Simulation summary

compound & symmetry & theory & remark & E_f [eV per atom] & measured \\
\hline
MnFePtCo5 & Pmmm & LDA & doubtful: it includes the strain energy of another functional's geometry & 0.03 & - \\
tetragonal Au1 Ga1 Te2 & No. 140 & PBEsol & - & 0.03 & - \\
beta-quartz SiO2 & - & r2SCAN & doubtful: it includes the strain energy of another functional's geometry & -3.05 & SiO2 (amorphous, glass): formation enthalpy = -903.49 kJ/mol \\
trigonal Al1 La1 O3 & No. 156 & revPBE & doubtful: it includes the strain energy of another functional's geometry & -2.53 & La2Al2O6 (R-3c): formation enthalpy = -3588 kJ/mol (298 K) \\
cubic Ag1 Na1 O1 & No. 216 & r2SCAN & - & -0.65 & - \\
cubic Co1 Mo1 & No. 221 & PET-OMat-S (machine-learned potential) & - & 0.28 & - \\
tetragonal O4 Ta1 Ti1 & No. 115 & PBE & - & -2.71 & - \\
rhombohedral ordered InP0.5As0.5 & No. 160 & SevenNet-0+D3(BJ) (machine-learned potential) & - & -0.17 & - \\
orthorhombic ordered Cd0.25Hg0.75Se0.25Te0.75 & No. 25 & r2SCAN & doubtful: it includes the strain energy of another functional's geometry & -0.30 & - \\
trigonal ordered WS1.5Te0.5 & No. 156 & LDA & doubtful: it includes the strain energy of another functional's geometry & -0.75 & - \\
In2TeSe & R3m & r²SCAN+rVV10 & doubtful: it includes the strain energy of another functional's geometry & -0.52 & - \\
CoCu2Al3 & Fmm2 & PBEsol & - & -0.11 & - \\